First-principles data

ScMn₄Al₈ [I4/mmm, no. 139], neutral Al-on-Mn antisite defect (Al_Mn), 26-atom cell
functional: TM
density of states within about 0.4 eV of the Fermi energy: 0.563 states/eV per atom

Mn₂Fe₃Pt₂Ni₃ [P4mm, no. 99], (110)-oriented surface, 3.7 Å film
functional: MACE-MPA-0 (machine-learned potential)
remark: not the ground state
surface energy: 1.8 J/m²

RaBe₂P₂ [I4/mmm, no. 139], (100)-oriented surface, 11.3 Å film
functional: HSE06
mean nearest-neighbour distance: 2.388 Å
geometric slab thickness excluding atomic radii: 9.614 Å
shortest interatomic distance: 2.114 Å

PtAu₃In₂ [C2/m, no. 12], neutral Au monovacancy (V_Au) (12-fold site), 36-atom cell, from the pure elements
functional: r²SCAN-L
remark: doubtful: it includes the strain energy of another functional's geometry
E_form: -0.1 eV

Sr₂HfPtO₆ [C2/m, no. 12], neutral O monovacancy (V_O) (5-fold site), 30-atom cell
functional: PBE0+SOC
theoretical maximum gap around the Fermi energy: 4.044 eV
theoretical energy gap between occupied and unoccupied states: 4.044 eV

In4N2PAs [P1], O substituting for N (site 1 of 2), 1 in 8
functional: PBEsol
energy of substitution: -2.5 eV

KCuO₂ [Cmcm, no. 63], (100)-oriented surface, 6.7 Å film
functional: HSE06
ionization energy: 5.1 eV

MgAu₂Bi [P4/mmm, no. 123], (110)-oriented surface, 9.7 Å film
functional: r2SCAN
work function: 4.1 eV